Calculated properties

| compound | system | method | remark | energy to move an interstitial solute from bulk Ru to the free surface, solute as found on cleavage (negative if bound) [eV] |
|---|---|---|---|---|
| B impurity at the (202̄1) symmetric tilt boundary with [12̄10] tilt axis in hexagonal close-packed Ru | areal solute density 1/0.72 nm⁻² | r2SCAN | not checked against measurements; the host has moments that may be an artifact | -1.33 |